Simulation summary

•Si≡Si_2O defect in the near-interface region of HfO₂/SiO₂ on (001)-oriented Si (structural model 2), 0.5 Å into the Si from interface 1, the upper (001) face of Si against SiO2, total charge 0, reaction: Si• + NH3 → Si-NH2 + H by RPBE + transition-state theory with a kT/h prefactor (remark: one path at one site in one model; the bonds that change differ from those named; the released atom ends up bonded, not free; not checked against measurements) => log10 kr (s⁻¹, ZPE-corrected, T = 125 °C) -0.8, log10 kr (s⁻¹, ZPE-corrected, T = 400 °C) 5.0
Si dangling bond back-bonded to three O atoms near the interface of SiO₂ on Si₀.₅Ge₀.₅(001) strained to Si, 3.6 Å into the amorphous SiO2 from interface 2, total charge 0, reaction: Si-H + H′2 → Si-H′ + HH′ by r2SCAN + transition-state theory with a kT/h prefactor (remark: one path at one site in one model; an end point may not be fully relaxed; the path dips below its end; the same calculation in HSE06 missed its lab check) => log10 kr (s⁻¹, ZPE-corrected, T = 125 °C) -19.9, log10 kr (s⁻¹, ZPE-corrected, T = 400 °C) -6.2
V_S near the a-HfO₂/1L-WS₂ interface, 1.5 Å into the monolayer WS2 from interface 2, total charge +1, reaction: H in the S vacancy → the vacancy + H on a nearby anion by HISS + transition-state theory with a kT/h prefactor (remark: one path at one site in one model; the products have a lower arrangement; not checked against measurements) => log10 kr (s⁻¹, ZPE-corrected, T = 125 °C) -20.9, log10 kr (s⁻¹, ZPE-corrected, T = 400 °C) -6.9
Si dangling bond back-bonded to three O atoms near the interface of SiO₂ on Si₀.₇₅Ge₀.₂₅(110) strained to Si, 4.3 Å into the amorphous SiO2 from interface 2, total charge 0, reaction: Si-H + HCl → Si-Cl + H2 by HSE06 + transition-state theory with a kT/h prefactor (remark: one path at one site in one model; an end point may not be fully relaxed; not checked against measurements) => log10 kr (s⁻¹, ZPE-corrected, T = 125 °C) -19.5, log10 kr (s⁻¹, ZPE-corrected, T = 400 °C) -6.0
regular hafnium–oxygen bond near the interface of HfO₂ on germanium(001), 1.8 Å into the amorphous HfO2 from interface 1, the upper (001) face of Ge against HfO2, total charge 0, reaction: among the atoms of Hf-O + H2O, a step that breaks Ge-Ge, O-Hf, O-Hf, Hf-O and O-H and forms Ge-O, Hf-O, Hf-O and O-H by r2SCAN + transition-state theory with a kT/h prefactor (remark: one path at one site in one model; a more direct path may be much lower; an end point may not be fully relaxed; r2SCAN's zero-point terms may not suit the hybrids; not checked against measurements) => log10 kr (s⁻¹, ZPE-corrected, T = 125 °C) -16.3, log10 kr (s⁻¹, ZPE-corrected, T = 400 °C) -4.1
O dangling bond, one Ge back-bond, near the GeO₂/Ge(110) interface, 1.8 Å into the amorphous GeO2 from interface 1, total charge 0, reaction: O-H → bare O + H in a nearby bond by HSE06 + transition-state theory with a kT/h prefactor (remark: one path at one site in one model; the atom ends bonded to another, not bare; not checked against measurements) => log10 kr (s⁻¹, ZPE-corrected, T = 125 °C) 2.8, log10 kr (s⁻¹, ZPE-corrected, T = 400 °C) 7.2
an N vacancy near the interface of SiO2 on GaN(1-100), 1.7 Å into the GaN from interface 1, total charge +1, reaction: the N vacancy + H2 → 2 H on its cations by HSE06 + transition-state theory with a kT/h prefactor (remark: one path at one site in one model; may include a change elsewhere in the stack; not checked against measurements) => log10 kr (s⁻¹, ZPE-corrected, T = 125 °C) -6.6, log10 kr (s⁻¹, ZPE-corrected, T = 400 °C) 1.6
an O vacancy near the interface of SiO2 on Si(001) (model 3), 0.9 Å into the Si from interface 1, total charge 0, reaction: Si-Si + H2O → Si-OH + H-Si by HSE06 + transition-state theory with a kT/h prefactor (remark: one path at one site in one model; the bonds that change differ from those named; not checked against measurements) => log10 kr (s⁻¹, ZPE-corrected, T = 125 °C) -5.4, log10 kr (s⁻¹, ZPE-corrected, T = 400 °C) 2.3
dangling bond on an As atom bonded to two Ga and one As, near the interface of Al₂O₃ deposited on the As-terminated GaAs(001) surface, 1.6 Å into the GaAs from interface 2, the lower As-terminated (001) face of GaAs against Al2O3, total charge 0, reaction: As• + NH3 → As-NH2 + H by HISS + transition-state theory with a kT/h prefactor (remark: one path at one site in one model; the released atom ends up bonded, not free; an end point may not be fully relaxed; more than one step, with one saddle converged; not checked against measurements) => log10 kr (s⁻¹, ZPE-corrected, T = 125 °C) -2.0, log10 kr (s⁻¹, ZPE-corrected, T = 400 °C) 4.3
•Si≡Si3 defect near the HfO₂/Si(001) interface, 0.7 Å into the Si from interface 2, the lower (001) face of Si against HfO2, total charge 0, reaction: Si• + H2S → Si-SH + H by HSE06 + transition-state theory with a kT/h prefactor (remark: one path at one site in one model; a route with other bond changes is lower; the released atom ends up bonded, not free; not checked against measurements) => log10 kr (s⁻¹, ZPE-corrected, T = 125 °C) 2.3, log10 kr (s⁻¹, ZPE-corrected, T = 400 °C) 6.9
•Si≡Si3 defect near the Al₂O₃/Si(001) interface, 0.9 Å into the Si from interface 1, the upper (001) face of Si against Al2O3, total charge 0, reaction: Si-H + NH3 → Si-NH2 + H2 by HSE06 + transition-state theory with a kT/h prefactor (remark: one path at one site in one model; an end point may not be fully relaxed; more than one step, with one saddle converged; not checked against measurements) => log10 kr (s⁻¹, ZPE-corrected, T = 125 °C) -6.0, log10 kr (s⁻¹, ZPE-corrected, T = 400 °C) 2.0
an In dangling bond (backed by two As and two O) near the interface of Al2O3 on In-terminated InAs(001), 1.0 Å into the InAs from interface 1, the upper cation-terminated (001) face of InAs against Al2O3, total charge 0, reaction: In• + HF → In-F + H by r2SCAN+rVV10 + transition-state theory with a kT/h prefactor (remark: one path at one site in one model; the released atom ends up bonded, not free; an end point may not be fully relaxed; may include a change elsewhere in the stack; a carrier stays in the bands, so the reacting atoms have another charge; not checked against measurements) => log10 kr (s⁻¹, ZPE-corrected, T = 125 °C) 9.7, log10 kr (s⁻¹, ZPE-corrected, T = 400 °C) 11.2
O vacancy near the amorphous SiO₂/β-Ga₂O₃(-201) interface, 0.4 Å into the amorphous SiO2 from interface 1, total charge +2, reaction: H in the O vacancy + H on a nearby anion → the vacancy + H2 by r2SCAN + transition-state theory with a kT/h prefactor (remark: one path at one site in one model; an end point may not be fully relaxed; more than one step, with one saddle converged; the products have a lower arrangement; not checked against measurements) => log10 kr (s⁻¹, ZPE-corrected, T = 125 °C) -0.8, log10 kr (s⁻¹, ZPE-corrected, T = 400 °C) 5.1
V_O defect in the interface region of HfO₂ on GaN(0001), 0.8 Å into the amorphous HfO2 from interface 1, the Ga face, (0001), of GaN against HfO2, total charge +2, reaction: H in the O vacancy + H on a nearby anion → the vacancy + H2 by HSE06 + transition-state theory with a kT/h prefactor (remark: one path at one site in one model; may include a change elsewhere in the stack; not checked against measurements) => log10 kr (s⁻¹, ZPE-corrected, T = 125 °C) 9.5, log10 kr (s⁻¹, ZPE-corrected, T = 400 °C) 11.1
normal Si-O bond in the near-interface region of SiO₂ on the polar faces of Al₀.₂₅Ga₀.₇₅N, 1.6 Å into the amorphous SiO2 from interface 1, the metal face, (0001), of Al0.25Ga0.75N against SiO2, total charge 0, reaction: Si-O + H2O → Si-OH + H-O by HISS + transition-state theory with a kT/h prefactor (remark: one path at one site in one model; may include a change elsewhere in the stack; not checked against measurements) => log10 kr (s⁻¹, ZPE-corrected, T = 125 °C) -27.0, log10 kr (s⁻¹, ZPE-corrected, T = 400 °C) -10.4
O vacancy near the HfO₂/SiO₂/Si₀.₅Ge₀.₅(001) interface (Si₀.₅Ge₀.₅ strained to Si), 0.3 Å into the Si0.5Ge0.5 from interface 1, the upper (001) face of Si0.5Ge0.5 against SiO2, total charge +1, reaction: Si-H-Si → Si-Si + H on a nearby anion by HISS + transition-state theory with a kT/h prefactor (remark: one path at one site in one model; the products have a lower arrangement; not checked against measurements) => log10 kr (s⁻¹, ZPE-corrected, T = 125 °C) -4.6, log10 kr (s⁻¹, ZPE-corrected, T = 400 °C) 2.8
As dangling bond, one As, one Ga and one In backbond, near the Al₂O₃/In₀.₅Ga₀.₅As(001) interface with As-terminated In₀.₅Ga₀.₅As, 1.4 Å into the In0.5Ga0.5As from interface 2, the lower As-terminated (001) face of In0.5Ga0.5As against Al2O3, total charge 0, reaction: As-H + H2O → As-OH + H2 by r2SCAN + transition-state theory with a kT/h prefactor (remark: one path at one site in one model; an end point may not be fully relaxed; may include a change elsewhere in the stack; more than one step, with one saddle converged; not checked against measurements) => log10 kr (s⁻¹, ZPE-corrected, T = 125 °C) 7.3, log10 kr (s⁻¹, ZPE-corrected, T = 400 °C) 9.8